First-principles data

CuPt-ordered InGaP2 [R3m], -1.5% biaxial strain in the (0001) plane | PBE+D3(BJ) | volume: 23 Å³ per atom